Computed values

TiSnPt2Se8 [P3m1] by HISS -> density of states within about 0.4 eV of the Fermi level 0.077 states/eV per atom
Co3PtNi2 [P3m1], (11-20) surface, 6.4 Å film by PBEsol -> net moment 1.20 μB per atom
HfO4V [C2/m], aluminum substituting for vanadium, 1 out of 6 by PBEsol -> net spin moment of the cell 4 μB, largest spin moment on one atom 0.650 μB
ScCr2Te4 [C2/m], (010) surface, 9.9 Å film by HSE06 (remark: doubtful: it includes the strain energy of another functional's geometry) -> surface energy 0.52 J/m²
Al3Ga2Zn2 (100) [C2/m], film 11.4 angstroms in thickness by r2SCAN -> density of states within about 0.2 eV of the Fermi level 0.358 states/eV per atom
F6MoNa (001) [Fm-3m], film 12.5 angstroms in thickness by optB88-vdW -> work function 5.49 eV
ordered Mg0.5Cd0.25Hg0.25Te [I-4], antimony substituting for tellurium, 1 out of 16 by HSE06 (remark: doubtful) -> net spin moment of the cell 1 μB, largest spin moment on one atom 0.289 μB
CuGa2Pd3 [P4/mmm] by LDA (remark: doubtful: it includes the strain energy of another functional's geometry) -> energy of formation -0.46 eV per atom
Fe11Co2Pt2Ni [Pmm2], Ga substituting for Fe (site 5 of 7), 1 in 22 by r2SCAN+rVV10 -> density of states within about 0.4 eV of the Fermi level 0.601 states/eV per atom, spin polarisation near the Fermi level -53.00 %, net spin moment of the cell 72.11 μB, largest spin moment on one atom 3.155 μB
Ga4Se3S [Pmn21], neutral Ga vacancy (site 4 of 4), 32-atom cell, from the pure elements by LDA -> defect formation energy 2.56 eV
Ta2Pd4Ag3 [C2/m] by mBEEF -> density of states within about 0.4 eV of the Fermi level 0.353 states/eV per atom
molybdenite (MoS2) [P63/mmc], platinum substituting for molybdenum, 1 out of 8 by DD-RSH-CAM -> calculated widest gap near the Fermi level 0.764 eV, calculated gap between filled and empty levels 0.764 eV
Hf2S6Zr [P-31m] by r2SCAN+D3(BJ) -> hole mass (harmonic mean over directions) 0.784 m_e, shear modulus (Hill average) 27.06 GPa, Young's modulus (Hill average) 65.95 GPa, elastic constant C11 151.0 GPa, elastic constant C12 29.12 GPa, elastic constant C13 8.34 GPa
Zn2Cd3HgS4Se2 [P1] by PET-OMat-S (machine-learned potential) -> shear modulus (Hill average) 20.16 GPa, Young's modulus (Hill average) 53.67 GPa, highest zone-centre vibration of the computed cell 284.9 cm⁻¹, energy of mixing from Cd3Hg3S4Se2 and Zn3Cd3S4Se2 in the P1 structure -3.505 meV/atom, Poisson's ratio (Hill average) 0.331, longitudinal speed of sound in a polycrystal 3.910 km/s
Ba2CaFe2O9Ru [P-3m1] by PBEsol (remark: doubtful: the cell and its end members may not have kept one structure) -> energy of mixing from Ba3RuFe2O9 and Ca3RuFe2O9 in the P-3m1 structure 8.598 meV/atom
AgCu4F8 [C2/m], neutral vacancy on the fluorine sublattice (site 1 of 3), 26-site supercell by PBEsol -> net spin moment of the cell 4.999 μB, largest spin moment on one atom 0.650 μB